Simulation summary

crystal	theory	remark	single-path hopping rate in the most favorable direction at 25 °C [s⁻¹]	single-path hopping rate in the most favorable direction at 100 °C [s⁻¹]	single-path hopping rate in the most favorable direction at 250 °C [s⁻¹]	single-path hopping rate in the most favorable direction at 400 °C [s⁻¹]
one Zn adatom on pseudomorphic 2 ML Zn/Cu(111)	transition-state theory on PBEsol with r2SCAN+rVV10's prefactor	not checked against measurements; the added element's arrangement is assumed; only a scale, as the barrier is under 3 kT	4.6e+11	5e+11	5.4e+11	5.7e+11